rev-vdW-DF2 predicts that the band of the Si-H stretch of SiH bonded to three Si (one mode per cell) at the reacting site after the step GeH3* → GeH* + H2(g) (at two bonded surface atoms (Si-GeH3 and Si-H)) on (110)-oriented silicon with hydrogen surface termination outside the reaction site (cell area 1.3 nm²) (remark: the product may have lower forms) has a ν̃_harm of 2109 cm-1.
GGA-PBEsol predicts that the band of the O-H stretch of weakly hydrogen-bonded OH bonded to Si (the higher in wavenumber of 2 such; one mode per cell) at the reacting site after the step Hf-O-H* + HfCl4 → Hf-O-HfCl3* + HCl (earlier: HfCl4 binds at O-H and loses Cl as HCl, then H2O replaces the grafted group's Cl with OH, releasing HCl (three times)) on α-cristobalite SiO$_{2}$(101) slab bearing 4.9 single silanols (≡Si-OH) per square nanometer of surface (cell area 1.6 nm²) (remark: such values missed their lab check in r2SCAN+rVV10; the product may have lower forms) has a ν̃_harm of 3548 cm-1.